DFT results

Calculations on a (0001) slab of zirconium nitride (Zr₁₆N₁₇) (P-3m1, trigonal) with DFT-r2SCAN yield a r2SCAN energy change on adsorption of H₂O without dissociation of -0.33 eV. Calculations on the (11-21) surface of hexagonal CoNiP (P-62m) with DFT-r2SCAN yield a r2SCAN energy change on adsorption of H₂O without dissociation of -0.80 eV.